Calculated properties

## the second transition state in the aqueous cleavage of the Si-N bond of Si(OH)3-NHSiH3 (a cluster model of silicon nitride) by HF, 4 further explicit waters, etchant at 1 mol/L, associative path; at this point: Si-N breaks
ωB97M-V/SMD//B3LYP-D4 results
Si-N Wiberg bond order (bond to the leaving group): 0.11
intrinsic atomic orbital charge on the central Si: 1.96 e
intrinsic atomic orbital charge on the leaving N: -1.00 e

## third transition state in the aqueous cleavage of the Si-N bond of Si(OSi(OH)3)(OH)2-NHSiH3 (a cluster model of nitride with silica on it) by water (helped by NH3), 3 further explicit waters, etchant at 1 mol/L, associative path; at this point: Si-N breaks
ωB97M-V/SMD//B3LYP-D4 results
Si-N Wiberg bond order (bond to the leaving group): 0.21
intrinsic atomic orbital charge on the central Si: 1.89 e
intrinsic atomic orbital charge on the leaving N: -0.96 e